Sr3Lu4O9 in R32, rhombohedral
functional: HSE06
average volume per atom: 15.5 A^3/atom